Calculated properties

crystal	symmetry	case	method	remark	result	measured
ordered AlP0.25As0.5Sb0.25	Cmmm, No. 65	-	DFT-r2SCAN	-	ΔHf -0.2 eV/atom	-
NbMo2S6	Cm, No. 8	2D sheet, 1 layer	DFT (LDA)	-	electronic DOS in a window of about ±0.2 eV centered on the Fermi energy 0.444 states/eV per atom	-
ThRu2Ge2	I4/mmm, No. 139	neutral V_Ru center, 25-atom cell, from the pure elements	DFT-r2SCAN	-	formation energy 1.5 eV	-
PtPdSi2(010) slab	Pmc21, No. 26	6.0 Å film	DFT-PBEsol	-	electronic DOS in a window of about ±0.2 eV centered on the Fermi energy 0.519 states/eV per atom	-
ordered In0.5Al0.5N(010) slab	Pmc21, No. 26	17.4 Å film	HSE06@PBE	-	ionisation energy 6.0 eV	-
LaNiSi(100) slab	I41md, No. 109	8.4 Å film	DFT-r2SCAN	-	γ_surf 1.4 J/m²	-
Li2ScAg2	C2/m	neutral Li-on-Ag antisite, 30-atom cell, from the pure elements	DFT-PBE	doubtful: it includes the strain energy of another functional's geometry	formation energy 0.7 eV	-
Sc2In2AlGa3O12	R3	-	DFT (LDA)	doubtful: it includes the strain energy of another functional's geometry	excess enthalpy over a mechanical mixture of R3 ScInAl2O6 and R3 ScInGa2O6 4.503 meV per atom	-
stishovite (SiO2)	P42/mnm	(110) surface, 15.0 Å film	PBE+D3	doubtful: it includes the strain energy of another functional's geometry	γ_surf 1.7 J/m²	SiO2 (amorphous): mean surface energy 0.26 J/m² (296 K, total surface energy (enthalpy), heat of solution)
Pt5S7Se3	P3m1	-	rev-vdW-DF2	-	ΔHf -0.4 eV/atom	-
Ta2N	P-3m1, No. 164	-	PET-OMat-S (machine-learned potential)	-	ΔHf -0.8 eV/atom	Ta2N (phase not stated): formation enthalpy -0.9359 eV/atom (298 K)
ordered Hf0.5Zr0.5MoS4	Pm, No. 6	-	r²SCAN+D3(BJ)	-	atomic volume 20 Å3/atom	-
CaMgGe2Si2	R3m, No. 160	Sn_Ge center (site 2 of 2), 1 in 8	DFT (LDA)	-	electronic DOS in a window of about ±0.4 eV centered on the Fermi energy 0.237 states/eV per atom	-
ordered CoNiAs0.5P1.5	Pmm2, No. 25	-	PET-OMat-S (machine-learned potential)	-	ΔHf -0.4 eV/atom	-
ordered Mg0.5Cd0.5GeP2	I-4, No. 82	-	PET-MAD-S 1.6 (machine-learned potential)	-	B0 68 GPa	-
TiNbSi4	Amm2	-	DFT-PBEsol	-	electronic DOS in a window of about ±0.2 eV centered on the Fermi energy 0.414 states/eV per atom	-